We ran r2SCAN on PtPd3 in Cmmm and found that its transverse sound velocity v_t of the polycrystalline aggregate is 1.888 km/s and its Debye temperature from elastic constants is 257.4 K.